DFT results

ordered Hf₀.₅Zr₂.₅N₂ (space group R3̄m) was studied in DFT (r2SCAN), where its net spin moment equals 0.00 μ_B/atom.

MgV₂O₅ (space group Cmcm) was studied in hybrid DFT (HSE06), where its net spin moment equals 0.00 μ_B/atom.

Within DFT (r2SCAN), Hf₂Zr₂O (space group P4/mmm) is found to have a bulk elastic modulus of 138 GPa.

Within DFT (r2SCAN), the (31-1) surface of Y2(SeO3)2(SeO4) (space group C2/c) is found to have an ionization potential of 6.88 eV.

Within DFT (r2SCAN), LiCaAsO4 (space group Pnma) is found to have a modulus of elasticity in shear of 33 GPa and an E-modulus of 86 GPa.

Within r2SCAN+DMFT at 600 K with a fixed double counting, Ti5Sn (space group Cmmm) (double counting: fixed, bands: r2scan, kelvin: 600) is found to have a relative DMFT spectral weight of the magnetic ions at the poorer gap edge (taken as 0 for no gap or a gap set by a wide band) of 0.00 %.

Within r2SCAN+rVV10, CaMg₂P₂ (space group P3̄m1) is found to have a bulk elastic modulus of 63 GPa.

Within DFT (r2SCAN), Fe₂AlGe (space group Fm3̄m) is found to have a formation enthalpy of 0.03 eV/atom.

ZrFeAl (space group Amm2) was studied in DFT (r2SCAN) (remark: the magnetic order is undecided), where its net spin moment equals 0.16 μ_B/atom.

La12Ni6Te (space group Im-3) was studied in DFT (r2SCAN) (remark: the magnetic order is undecided), where its net spin moment equals 0.00 μ_B/atom.

the (221) GdGaSn₂ surface (space group P4/mmm) was studied in DFT (r2SCAN), where its γ_surf equals 0.71 J/m^2.

Be₂Si₂AsP₃ (space group C2) was studied in hybrid DFT (HSE06), where its calculated minimum direct band gap equals 1.79 eV.

Within DFT (r2SCAN), the (001) YNi₅Ga₇ surface (space group Imm2) (alternate slab termination, spin-restricted) is found to have a γ_surf of 1.36 J/m^2.

Within DFT (r2SCAN), Ti₃Si (space group P6₃/mmc) is found to have a calculated energy gap of 0.00 eV.

NbVCr (space group Imma) was studied in DFT (r2SCAN), where its formation enthalpy equals -0.01 eV/atom.

Within DFT (r2SCAN), the (110) Co₃InC surface (space group Pm3̄m) is found to have a work function of 4.33 eV.